Calculated properties

Compound	Symmetry	Method	Remark	Formation energy referenced to the R3m phases of GeSi$_{3}$ and GeSn$_{3}$ [meV atom⁻¹]
Ge$_{2}$SiSn$_{5}$	#160	GFN1-xTB (tight binding)	doubtful: the cell and its end members may not have kept one structure	46.00
Ge$_{2}$Si$_{3}$Sn$_{3}$	#160	RPBE	doubtful: it includes the strain energy of another functional's geometry	92.00